| Compound | Case | Method | Remark | Result |
|---|---|---|---|---|
| AlN(0001) with 0.75 F per top-layer Al atom | surface Al atom (bonded to 3 N, and to O of the adsorbate; 1.9 Å below the adsorbate-free surface's top heavy atom; one of 2 alike) beside intact adsorbed acetic acid, coverage 1.00 per nm² | r²SCAN ΔSCF on r²SCAN+rVV10 geometries | its lab check passed, but had no case like this; the slab has an unscreened polarization field; the slab's own field lowers the top's lines by roughly 0.55 eV against the substrate's; a bond of the surface opens | Al 2p3/2 binding energy shift relative to the substrate peak 0.43 eV; initial-state Al 2p3/2 chemical shift referenced to the substrate signal 0.19 eV |
| clean amorphous Al2O3 surface | surface Al atom (bonded to 5 O; 2.5 Å below the adsorbate-free surface's top heavy atom) beside reacted InMe3 (split into C2H6In (on O) and CH3 (on Al)), coverage 0.90 per nm² | PBEsol ΔSCF on r²SCAN+rVV10 geometries | its lab check passed, but had no case like this; one small patch, and a learned potential made the glass; other products may be lower | Al 2p3/2 binding energy shift relative to the substrate peak 0.50 eV |